Calculated properties

1. fully passivated Si(100)-2×1 with one OH on each dimer atom along one side of the row and one H on each along the other, band of the O-H stretch of OH bonded to Si (3 modes per cell) at the reacting site before the step O-H* + HfCl4 → O-HfCl3* + HCl, A_cell = 1.2 nm²: rev-vdW-DF2 (remark: not checked against measurements) IR band intensity per simulation cell (electric field along the surface normal) 50 km/mol
2. amorphous Si3N4 with 4.3 NH2 and 4.3 NH per nm², surface N atom (bonded to H and 2 Si; donating an H bond to N; 2.2 Å below the surface's top heavy atom; one of 5 alike): HSE06 ΔSCF on r2SCAN+rVV10 geometries (remark: its lab check passed, but had no case like this; one small patch, and a learned potential made the glass; the surface is metastable, as it has a lower form) N 1s XPS binding energy on the vacuum scale with single-line experimental calibration 401.43 eV, nitrogen 1s core-electron binding energy shift (ΔCEBE) from the same level in the substrate 0.36 eV
3. amorphous InGaZnO4, O atom (neighbours Ga at 1.83 Å (which has 4 O), In at 2.11 Å (6 O), In at 2.18 Å (6 O), In at 2.27 Å (6 O)), pristine structure from quench run 5: LAK ΔSCF on r2SCAN geometries (remark: not checked against measurements; a learned potential made the glass) XPS chemical shift ΔEb of the O 1s level relative to its mean in the defect-free film 0.25 eV
4. methanol vapor adsorbed on unpassivated Ru(0001), molecular adsorbate, areal density 0.99 nm⁻²: RPA@PBEsol//r2SCAN+rVV10 (remark: this method missed its lab check) electronic adsorption energy ΔE_ads, exothermic negative -0.63 eV
5. low quartz (silicon(IV) oxide), (O_i + O_i) complex, charge 0, spin 1, about C1 symmetry, nucleus: O with 1 O at 1.20 Å, part of the defect, 1.2 Å from the atom with the most spin: PBEsol on HSE06 geometries Fermi contact hyperfine coupling a_iso of ¹⁷O -11.3 MHz, ¹⁷O dipolar hyperfine coupling T (A∥ = a_iso + 2T) 41.2 MHz, ¹⁷O NQCC -8.63 MHz, spin-up minus spin-down electron count in the atom's Voronoi cell 0.909 electrons
6. W(110) bearing 0.9 terrace Cl per nm², etch step *WOCl + *Cl → WOCl2(g) (the W is an adatom, and takes Cl from the terrace), A = 1.13 nm² per surface cell: RPBE//r2SCAN+rVV10 (remark: not checked against measurements; the open-shell product is less sure) ΔE to the separated products 4.42 eV, desorption energy (E_des) of the gas-phase product 3.70 eV, negative of the adsorption energy of the gaseous product in its most stable adsorbed form found 3.71 eV
7. monoclinic hafnium(IV) oxide, (Sn_Hf + N_O) complex, charge state -1, at the O site coordinated by 4 Hf at 2.14–2.25 Å: r²SCAN (remark: such values missed their lab check) O 1s binding energy shift relative to defect-free bulk in the initial-state approximation (single atom 2.3 Å from the defect centre) -0.23 eV, initial-state O 1s ΔBE referenced to the defect-free host (1 atom, distance to defect center 2.4 Å, algebraic minimum over 2 nonequivalent sites at that distance) -0.69 eV, initial-state ΔEB(O 1s) w.r.t. perfect crystal (one atom at r = 2.4 Å from defect center, higher-valued of 2 site types at this r) -0.14 eV, initial-state O 1s ΔBE referenced to the defect-free host (1 atom, distance to defect center 2.7 Å, algebraic minimum over 2 nonequivalent sites at that distance) -0.16 eV, initial-state ΔEB(O 1s) w.r.t. perfect crystal (one atom at r = 2.7 Å from defect center, higher-valued of 2 site types at this r) -0.10 eV, O 1s binding energy shift relative to defect-free bulk in the initial-state approximation (single atom 3.1 Å from the defect centre) -0.15 eV
8. Mo(110) (clean surface), O atom (in CH3O; bonded to C, and to 3 Mo of the surface) of reacted MeOH (split into CH3O (on Mo) and H (on Mo)), adsorption density 0.89 nm⁻²: PBEsol ΔSCF on r2SCAN+rVV10 geometries (remark: not checked against measurements; other products may be lower) core-level O 1s binding-energy shift (relative to O bonded to H and C in gaseous MeOH, after adding the adsorbate-free surface's work function) -2.02 eV
9. hafnon (hafnium(IV) silicate), V_Si, charge +1, spin 3/2, about Cs symmetry, nucleus: O with 1 O at 1.31 Å and 2 Hf at 2.21 to 2.84 Å, 6.54 Å from the atom with the most spin: r2SCAN on HSE06 geometries (remark: this charge is never the stable one; a lower, rearranged state exists; the state is in doubt; the ground state is unsure; in a test radical the isotropic part was over 25% off the all-electron value) Fermi contact hyperfine coupling a_iso of ¹⁷O -22.3 MHz, ¹⁷O dipolar hyperfine coupling T (A∥ = a_iso + 2T) -30.0 MHz
10. gas-phase dissociation Ta(NMe2)3 → Ta(NMe2)2 + NMe2: B2GP-PLYP-D3(BJ)//ωB97X-D3(BJ) (remark: not checked against measurements) bond dissociation energy (BDE) at 0 K 3.86 eV